| crystal | symmetry | system | method | remark | result |
|---|---|---|---|---|---|
| hexagonal C2GaMgV4 | P-6m2 | neutral Ga-on-Mg antisite, 32-atom supercell, elemental reference states | BEEF-vdW | doubtful: it includes the strain energy of another functional's geometry | defect formation energy -1.25 eV |
| tetragonal AsCa2H(001) slab | P4/nmm | t_film = 8.1 Å | r2SCAN meta-GGA | - | γ_surf 0.61 J/m2 |
| triclinic Ag9SrZn3 | P-1 | - | HSEsol | - | average DOS within approximately ±0.4 eV of the Fermi level 0.295 states/eV per atom |
| monoclinic BiPPd4 | Cm | - | PET-MAD-S 1.6 (machine-learned potential) | - | formation energy per atom -0.32 eV atom⁻¹ |